Computed values

We ran PET-OMat-S (machine-learned potential) on Mg2Rh (space group P-3m1) and found that its volume is 16.7 Å³/atom. When BaSr2Tl3S3Cl3 (space group No. 8) is calculated with r2SCAN meta-GGA, the volume is 32.3 Å³/atom. We ran DFT (PBEsol) on PbSn5Te6 (space group No. 12) (remark: doubtful: the gap is so narrow that the bands may be crossed or inverted) and found that its computed smallest direct gap is 0.050 eV. When Hf4CuN2S (space group No. 187) is calculated with PET-OMat-S (machine-learned potential), the volume is 14.7 Å³/atom. When AcZn2PAs4 (space group No. 121) is calculated with PET-OMat-S (machine-learned potential), the volume is 24.0 Å³/atom. We ran r2SCAN meta-GGA on NaTlFe2Se4 (space group No. 5) (at the lattice parameters of NaTlFe2S4) (remark: doubtful: it relaxed to a cell whose proportions differ from the given one's by over 8%; without LO-TO splitting) and found that its highest zone-center phonon is 325 cm-1. When GaB2NAs2 (space group No. 156) is calculated with PET-MAD-S 1.6 (machine-learned potential), the formation energy is -0.26 eV/atom. We ran rSCAN on MoSn2 (space group No. 140) and found that its volume is 20.7 Å³/atom. We ran HISS on MoMnAl (space group No. 107) and found that its volume is 13.2 Å³/atom. We ran AM05 on Zn2SnTe2Se2 (space group No. 3) and found that its formation energy is -0.31 eV/atom. We ran r2SCAN meta-GGA on CdInGaSe2Te2 (space group No. 5) (at 1 gigapascals) and found that its lattice constant a is 8.490 Å, its lattice constant b is 11.36 Å, its lattice constant c is 6.095 Å, its density is 5.517 g/cm³, its mean distance to the nearest neighbour is 2.540 Å and its shortest distance from In to its first shell of neighbours is 2.611 Å. We ran DD-r²SCANH on CSi9 (space group No. 82) and found that its computed smallest direct gap is 1.632 eV. We ran DFT (PBEsol) on In2AsN (space group No. 123) (at 2 gigapascals) and found that its density of states within about 0.2 eV of the Fermi level is 0.440 states/eV per atom and its mean Fermi velocity is 5.469 10⁵ m/s. When GeHfN2O (space group No. 8) is calculated with r2SCAN meta-GGA, the hole mass (harmonic mean over directions) is 1.681 m_e. When CdAg5 (space group No. 216) is calculated with DFT (PBEsol), the formation energy is 0.12 eV/atom. When Ba2AuSb (space group Fm-3m) is calculated with PET-OMAD-S (machine-learned potential), the shear modulus (Hill average) is 17.07 GPa, the Young's modulus (Hill average) is 44.05 GPa, the elastic constant C11 is 66.99 GPa, the elastic constant C12 is 18.94 GPa, the elastic constant C44 is 13.55 GPa and the Poisson's ratio (Hill average) is 0.290. We ran rVV10 on Ag2HfBr4Cl2 (space group No. 12) (remark: doubtful) and found that its electron effective mass is 0.64 m_e. We ran r²SCAN+D3(BJ) on LaHgO6I (space group P312) and found that its electron effective mass is 0.53 m_e. When Ca2InGaN2 (space group No. 99) is calculated with vdW-DF3-opt1, the formation energy is -0.82 eV/atom. When NaLi2YSb2 (space group No. 164) is calculated with HSE06 hybrid DFT, the computed smallest direct gap is 1.302 eV. When rhombohedral LAO (space group No. 167) (-1.2% [1-100] uniaxial strain) is calculated with DFT (PBEsol), the energy relative to the unstrained cell is 0.609 meV/atom and the uniaxial stress, positive in tension is -2.498 GPa. When Ba3CaIr2Ag2N2 (space group No. 69) is calculated with HSE06 hybrid DFT, the volume is 24.1 Å³/atom. When MnP-type nickel monosilicide (space group No. 62) (+2% [100] uniaxial strain) is calculated with DFT-LDA, the density of states within about 0.2 eV of the Fermi level is 0.241 states/eV per atom, the energy relative to the unstrained cell is 2.874 meV/atom and the uniaxial stress, positive in tension is 4.019 GPa. When RbY2InS4 (space group P-6m2) (+2% biaxial strain in the (11-20) plane, other dimensions held) is calculated with HSE06 hybrid DFT, the computed band gap is 2.41 eV. When Sr4CdHgAs4 (space group No. 8) (-1% (001) biaxial strain) is calculated with DFT (PBEsol), the volume is 27.7 Å³/atom. We ran DFT (PBEsol) on Cs2LiAg3Cl4I2 (space group No. 1) and found that its electron effective mass is 0.42 m_e. We ran HISS on VNb2 (space group I4/mmm) (on the lattice of VMo2) (remark: without LO-TO splitting) and found that its highest zone-center phonon is 254 cm-1. We ran DFT (PBEsol) on Sc4Ti4Si3Ge (space group No. 107) and found that its formation energy is -0.75 eV/atom. We ran DFT (PBEsol) on CaTi2Au3 (space group No. 123) (remark: without LO-TO splitting) and found that its highest zone-center phonon is 210 cm-1. When NbWSSe3 (space group No. 156) is calculated with rVV10, the density of states within about 0.2 eV of the Fermi level is 0.491 states/eV per atom. When ordered In0.25Ga0.75P (space group No. 25) is calculated with r²SCAN+D4, the static dielectric constant is 11.7. When InAl2PAs2 (space group No. 44) (at 0.5 gigapascals) is calculated with r2SCAN meta-GGA, the longest distance from Al to its first shell of neighbours is 2.459 Å and the change in volume is -0.662 %.